Calculated properties

Formula, Case, Method, Remark, Result
clean (0001) surface of Ru, "reaction Ta(NMe2)5 → Ta(NMe2)4* + NMe2* (dissociative adsorption), in-plane supercell area 1.01 nm²", r²SCAN+rVV10, crowded by its periodic images, Bader charge on the reacting Ru atom in the transition state -0.01 e; Bader charge on the reacting Ta atom in the transition state 2.25 e; Bader charge on the reacting N atom in the transition state -1.11 e
"model Ru native oxide: disordered RuO₂ overlayer on Ru(0001), 3.8 OH per nm²", "reaction MoCl5 → MoCl4* + Cl* at a full inhibitor layer of (dimethylamino)trimethylsilane (bound by SiMe3(NMe2) + H* → SiC3H9* + C2H7N; 2.5 per nm²), in-plane cell area 1.57 nm²", r²SCAN+rVV10, one patch of a glass that a learned potential made, Bader charge on the reacting Ru atom in the transition state 1.27 e; Bader charge on the reacting Mo atom in the transition state 1.89 e; Bader charge on the reacting Cl atom in the transition state -0.54 e
clean (0001) surface of Co, "reaction Ru(dmbd)(CO)3 → Ru(dmbd)(CO)2* + CO* (dissociative adsorption; dmbd = 2,3-dimethylbutadiene), in-plane supercell area 0.84 nm²", r²SCAN+rVV10, -, Bader charge on the reacting Ru atom in the transition state 0.61 e; Bader charge on the reacting C atom in the transition state 0.78 e
α-cristobalite SiO₂(101) with single silanols (one OH per surface Si) at 4.9 per nm², "reaction O-Ru(EtCp)* + H2O + H2O → O-Ru(OH)* + EtCpH + H2O (co-reactant's ligand exchange; following O-H* + Ru(EtCp)(dmpd) → O-Ru(EtCp)* + Hdmpd; the grafted Ru is bonded to one O and one OH of the surface; dmpd = 2,4-dimethylpentadienyl), in-plane supercell area 1.63 nm²", r²SCAN+rVV10, -, Bader charge on the reacting Ru atom in the transition state 0.94 e
bare copper(111), "reaction RuO4 → RuO3* + O* at a full inhibitor layer of pyrrole (bound by pyrrole → C4H4N* + ½ H2; 4.0 per nm²), less one molecule per cell,, in-plane cell area 1.48 nm²", r²SCAN+rVV10, -, Bader charge on the reacting Ru atom in the transition state 1.53 e; Bader charge on the reacting O atom in the transition state -1.03 e
RuAl(110) with 6.0 Cl per nm² on its terrace, "etch step *AlCl + *Cl → AlCl2(g) (the Al is an adatom, and takes Cl from the terrace), 1.00 nm² cell", r²SCAN+rVV10, its electronic state is in doubt; r2SCAN+rVV10's magnetism here may be an artefact, Bader charge on the reacting Ru atom in the transition state -1.36 e; Bader charge on the reacting Cl atom in the transition state -0.69 e